Simulation summary

formula  symmetry  system  theory  cell volume per atom [A^3/atom]
LiCo2Si  Fm-3m  -  AM05  10
HgZn3Se2Te2  P3m1  +3% uniaxial strain along [11-20]  DFT (r2SCAN)  28
Al3NP2  Imm2  at 10 GPa  DFT (r2SCAN)  15
Ba3SrPt2I2  Pm  -  hybrid DFT (HSE06)  37
ZrMg2Ga  I4/mmm  -  DFT (r2SCAN)  20
La6MnZnN2  I4/mmm  -  DFT (PBEsol)  23
K2CaGeO4  I-4  -  r2SCAN+D3(BJ)  17
In2AlGaS4  Cm  +1% biaxial strain in the (010) plane  PET-OMat-S (machine-learned potential)  25